Computed values

r²SCAN run on Ba4Au3Br (space group Cmmm, No. 65) finished: imaginary dielectric function ε_2 (interband only) at 0.5 eV = 61, imaginary dielectric function ε_2 (interband only) at 0.75 eV = 32, imaginary dielectric function ε_2 (interband only) at 1 eV = 20, imaginary dielectric function ε_2 (interband only) at 1.25 eV = 17, imaginary dielectric function ε_2 (interband only) at 1.5 eV = 11, imaginary dielectric function ε_2 (interband only) at 2 eV = 1.9
r²SCAN run on PdCuAgAu (space group P4mm, No. 99) finished: imaginary dielectric function ε_2 (interband only) at 0.5 eV = 21, imaginary dielectric function ε_2 (interband only) at 0.75 eV = 39, imaginary dielectric function ε_2 (interband only) at 1 eV = 29, imaginary dielectric function ε_2 (interband only) at 1.25 eV = 23, imaginary dielectric function ε_2 (interband only) at 1.5 eV = 18, imaginary dielectric function ε_2 (interband only) at 2 eV = 13
r²SCAN+rVV10 run on Ca2FeRuB2 (space group P-4m2, No. 115) finished: imaginary dielectric function ε_2 (interband only) at 0.5 eV = 42, imaginary dielectric function ε_2 (interband only) at 0.75 eV = 39, imaginary dielectric function ε_2 (interband only) at 1 eV = 22, imaginary dielectric function ε_2 (interband only) at 1.25 eV = 23, imaginary dielectric function ε_2 (interband only) at 1.5 eV = 14, imaginary dielectric function ε_2 (interband only) at 2 eV = 10
r²SCAN run on LaRhIrP2 (space group P4/nmm, No. 129) finished: imaginary dielectric function ε_2 (interband only) at 3 eV = 12, imaginary dielectric function ε_2 (interband only) at 5 eV = 9.8